Simulation summary

We ran SevenNet-l3i5 (machine-learned potential) on hexagonal RhPtCu6 in P-6m2, hexagonal and found that its G_Hill is 42.82 GPa, its aggregate Young's modulus Y (VRH) is 118.6 GPa, its stiffness matrix element C11 is 232.5 GPa, its stiffness matrix element C12 is 163.3 GPa, its stiffness matrix element C13 is 118.4 GPa and its stiffness matrix element C33 is 272.6 GPa.